Simulation summary

Mo7Ir in I4/mmm, No. 139 | DFT-r2SCAN | E_form 0.05 eV per atom
TaNiAl2 in P4/mmm, No. 123 | DFT-HSE06 (remark: without LO-TO splitting) | ω_max(Γ) 355 cm-1
Cu4As in I4/m, No. 87 | DFT-r2SCAN (remark: without LO-TO splitting) | ω_max(Γ) 205 cm-1
Ga2SiO5 in Pnnm, No. 58 | mBEEF (remark: doubtful: it includes the strain energy of another functional's geometry) | E_form -2.45 eV per atom